Simulation summary

## Ag4 Ba1 La3 (P4/mmm, No. 123), neutral vacant Ag site, 32-atom cell
BEEF-vdW results
density of states N(E) averaged over approximately EF ± 0.4 eV: 1.162 states/eV per atom

## Hf3 N4 Ti1 (P4/mmm, No. 123), neutral Ti-on-Hf antisite (site 2 of 2), 32-atom cell
r2SCAN+SOC results
density of states N(E) averaged over approximately EF ± 0.4 eV: 0.380 states/eV per atom

## Mg3 Sr4 (Cmmm, No. 65), Li at the Mg position, 1 in 12
HSE06 results
density of states N(E) averaged over approximately EF ± 0.4 eV: 0.893 states/eV per atom

## Sn4S5Te3 (P3m1)
HSE06+D3(BJ) results
density of states N(E) averaged over approximately EF ± 0.4 eV: 0.190 states/eV per atom

## Ba5 F2 N4 Ta1 (Amm2, No. 38), neutral vacant Ba site (4-fold site), 36-atom cell
r2SCAN+SOC results
density of states N(E) averaged over approximately EF ± 0.4 eV: 0.130 states/eV per atom

## Al3 Ge2 La1 (P6₃/mmc, No. 194), neutral vacant Ge site, 48-atom cell
rev-vdW-DF2 results
density of states N(E) averaged over approximately EF ± 0.4 eV: 0.415 states/eV per atom

## In7 Pt3 (Im3̄m, No. 229), Cu at the In position (4-fold site), 1 in 28
HSE06 results
density of states N(E) averaged over approximately EF ± 0.4 eV: 0.233 states/eV per atom

## Al4 Mo2 Nb1 Pt4 (Cm, No. 8)
vdW-DF3-opt1 results
remark: doubtful: the average over energy may be far from the value at the Fermi level itself, and can even change the other way
density of states N(E) averaged over approximately EF ± 0.4 eV: 0.600 states/eV per atom

## TiNbAl2 (P4/mmm)
HISS+SOC results
density of states N(E) averaged over approximately EF ± 0.4 eV: 0.404 states/eV per atom

## NbMo3S8 (Cm)
rev-vdW-DF2 results
density of states N(E) averaged over approximately EF ± 0.4 eV: 0.302 states/eV per atom

## hexagonal zirconium monophosphide (P6₃/mmc, No. 194), Sc at the Zr position, 25% Sc
PBEsol results
density of states N(E) averaged over approximately EF ± 0.4 eV: 0.343 states/eV per atom

## Au1 Cu1 Si2 Y2 (P6̄m2, No. 187), neutral vacant Si site (next to 3 Au), 24-atom cell
sX-LDA results
density of states N(E) averaged over approximately EF ± 0.4 eV: 0.438 states/eV per atom

## Au4 Ti1 Zn3 (P4/mmm, No. 123), Cd at the Au position, 1 in 16
r²SCAN results
density of states N(E) averaged over approximately EF ± 0.4 eV: 0.485 states/eV per atom

## Bi5 Fe2 O12 (P1̄, No. 2)
HSE06 results
remark: not the ground state; doubtful: the run may have ended in a false, metastable or unconverged electronic or spin state
density of states N(E) averaged over approximately EF ± 0.4 eV: 0.184 states/eV per atom
degree of spin polarisation around EF: 60.96 %
largest local magnetic moment (spin contribution): 1.870 μB

## Hf3ZrTi2N6 (P1)
r²SCAN results
density of states N(E) averaged over approximately EF ± 0.4 eV: 0.352 states/eV per atom

## Ba3MnN3 (P63/m)
r2SCAN+SOC results
density of states N(E) averaged over approximately EF ± 0.4 eV: 0.430 states/eV per atom
largest local magnetic moment (spin contribution): 1.219 μB
maximum absolute local orbital moment: 0.013 μB

## Nb3 Ru12 Ta1 (Im3̄m, No. 229)
GAM results
density of states N(E) averaged over approximately EF ± 0.4 eV: 1.197 states/eV per atom
NbRu₃–TaRu₃ mixing energy (Pm3̄m endmembers as reference): -0.094 meV atom⁻¹

## Co3Ni8 (C2/m)
PBEsol results
density of states N(E) averaged over approximately EF ± 0.4 eV: 1.267 states/eV per atom
degree of spin polarisation around EF: -67.70 %
largest local magnetic moment (spin contribution): 1.727 μB

## Sb2 Se1 Y3 (P3̄m1, No. 164)
PBEsol results
density of states N(E) averaged over approximately EF ± 0.4 eV: 0.305 states/eV per atom

## In1 Sc7 (Fm3̄m, No. 225), neutral In-on-Sc antisite (next to 2 In and 10 Sc), 32-atom cell
HSE06 results
density of states N(E) averaged over approximately EF ± 0.4 eV: 0.926 states/eV per atom

## CaIrAl4Si2 (P4/mmm), Ta substituting for Ca, 1 in 4
r²SCAN results
density of states N(E) averaged over approximately EF ± 0.4 eV: 0.317 states/eV per atom

## Ag1 Al2 Cu4 Ni1 (R3m, No. 160), neutral Al-on-Ag antisite, 32-atom cell
PBEsol results
density of states N(E) averaged over approximately EF ± 0.4 eV: 0.312 states/eV per atom

## As3 In8 N5 (P3m1, No. 156), Zn at the In position (site 2 of 8), 1 in 24
PBEsol results
density of states N(E) averaged over approximately EF ± 0.4 eV: 0.110 states/eV per atom

## Au3 In2 Pd1 (C2/m, No. 12)
LDA results
density of states N(E) averaged over approximately EF ± 0.4 eV: 0.303 states/eV per atom